Computed values

## CoPd3Ge2 (P-62m), compare: mixture
RPBE against the same mixture relaxed again results
energy in RPBE above the mixture of its competing phases: 58 meV per atom

## ferrous thiocyanate (C2/m, monoclinic), compare: mixture
RPBE against the same mixture relaxed again results
energy in RPBE above the mixture of its competing phases: 400 meV per atom

## orthorhombic dicobalt silicide, compare: mixture
RPBE against the same mixture relaxed again results
energy in RPBE above the mixture of its competing phases: -61 meV per atom

## HfMnZn2 (P21/m, monoclinic), compare: mixture
RPBE against the same mixture relaxed again results
energy in RPBE above the mixture of its competing phases: -18 meV per atom

## Dy2ScGe2 (P4/mbm, tetragonal), compare: mixture
RPBE against the same mixture results
energy in RPBE above the mixture of its competing phases: 17 meV per atom

## Os3CuAl6 (P4/mmm, tetragonal), compare: mixture
RPBE against the same mixture relaxed again results
energy in RPBE above the mixture of its competing phases: 23 meV per atom

## Pd9Pb (Cmmm, orthorhombic), compare: mixture
RPBE against the same mixture relaxed again results
energy in RPBE above the mixture of its competing phases: 16 meV per atom